r2SCAN+rVV10//rev-vdW-DF2 predicts that the reaction Rh(cod)(Cp)* → Rh(cyclo[CH2CH2CHCHCH2CHCHCH])(Cp)* + H* on Rh(111) precovered with 7.6 O per nm² (1.57 nm² cell, cod: 1,5-cyclooctadiene) (remark: the same calculation in rev-vdW-DF2 missed its lab check on clean surfaces' barriers; the layer rearranges into a higher form than its reference, and a lower one may exist; the layer has a lower arrangement that the search missed; the search may have missed a lower arrangement of the layer; the slab's lower magnetic state isn't used) has an E<sub>a</sub> from the adsorbed reactant of 0.93 eV. PBE0-D3(BJ) on r2SCAN+rVV10 geometries gives the reaction Si-CH3 + CH3OH → Si-OCH3 + CH4 of one molecule with one Si-CH3 bond in OSG (SiCOH) with one methyl group per Si atom (modeled as Si<sub>22</sub>C<sub>22</sub>O<sub>33</sub>H<sub>66</sub>) (at a typical Si–C linkage of 1.84 Å, target Si bonded to 3 O and 1 C, leaving C to 3 H and 1 Si, with Si–C–X angles of 110°, 111° and 112°) (remark: not checked against measurements; the glass is a bond-switching model) an insertion energy of the intact molecule from the gas phase to a site beside the bond in the empty glass of -0.03 eV. r2SCAN molecular dynamics gives one impact of a neutral 50 eV Ar atom on bare Cu(111) (incident at 55° from the normal, on a line that passes 1.03 Å from Cu at the top and 1.82 Å from Cu at the top, slab at 0 K, at the moment of the greatest force on the projectile) (remark: one trajectory, not a mean) a force experienced by the projectile of 54.8 eV/Å, a r<sub>NN</sub>(projectile–Cu) of 1.44 Å, a height of the topmost host atom minus that of the projectile of -1.26 Å and a kinetic energy of the projectile of 33.94 eV. optB88-vdW//rev-vdW-DF2 gives scission of surface-bound SiI<sub>3</sub>CH<sub>2</sub>CHCH<sub>2</sub> into surface-bound CH<sub>2</sub>CHCH<sub>2</sub> and SiI<sub>3</sub> on the Co/Si termination of CoSi<sub>2</sub>(110) (remark: the same calculation in rev-vdW-DF2 missed its lab check) an E<sub>a</sub> from the adsorbed reactant of 1.22 eV and an apparent activation energy relative to the gas-phase reactant of -0.61 eV.